First-principles data

PBE0-D3(BJ)/SMD//B3LYP-D4 predicts that the aqueous cleavage of the Ti-O bond of Ti(OH)3-OSi(OH)3 (a cluster model of a silicate of Ti) by acid hydrolysis with H3O⁺ (3 further explicit waters, etchant at 1 mol/L, hydrolysis) (remark: this method missed its lab check; the change with temperature is unreliable; the metal has fewer neighbors than in many solids, so may react far more easily than its film; the metal may hold too few waters; ωB97M-V's barriers on metals are below measured ones; forms with a further bridge, which can be much lower, were left out) has a per-bond log10 TST rate (rate in s⁻¹) for 1 M etchant at T = 80 °C of 5.2 and a per-bond log10 TST rate (rate in s⁻¹) for 1 M etchant at T = 160 °C of 4.5. PBE0-D3(BJ)/SMD//B3LYP-D4 predicts that the aqueous cleavage of the Si-Br bond of Si(SiH3)3-Br (a cluster model of silicon after a halogen's etch) by F⁻ (3 further explicit waters, etchant at 1 mol/L, associative path) (remark: this method missed its lab check; the change with temperature is unreliable; rough, as its top isn't a saddle) has a per-bond log10 TST rate (rate in s⁻¹) for 1 M etchant at T = 80 °C of 3.2. LC-ωPBE-D3(BJ)/SMD//B3LYP-D4 predicts that H2PO4⁻-mediated Ga–N bond scission in the GaN model cluster Ga(OH)2(H2O)-NHGa(OH)2(H2O) in water (3 further explicit waters, etchant at 1 mol/L, a path on which the metal first binds the new group) (remark: this method missed its lab check; the change with temperature is unreliable; the metal has fewer neighbors than in many solids, so may react far more easily than its film; the metal may hold too few waters; ωB97M-V's barriers on metals are below measured ones; forms with a further bridge, which can be much lower, were left out) has a per-bond log10 TST rate (rate in s⁻¹) for 1 M etchant at T = 80 °C of 3.2 and a per-bond log10 TST rate (rate in s⁻¹) for 1 M etchant at T = 160 °C of 4.8. PBE0-D3(BJ)/SMD//B3LYP-D4 predicts that the aqueous cleavage of the P-O bond of PO(OH)2-OPO(OH)2 (a cluster model of phosphosilicate glass) by water (helped by H3PO4) (3 further explicit waters, etchant at 1 mol/L, direct path with no adduct) (remark: this method missed its lab check; the change with temperature is unreliable) has a per-bond log10 TST rate (rate in s⁻¹) for 1 M etchant at T = 80 °C of -5.4 and a per-bond log10 TST rate (rate in s⁻¹) for 1 M etchant at T = 160 °C of -1.9.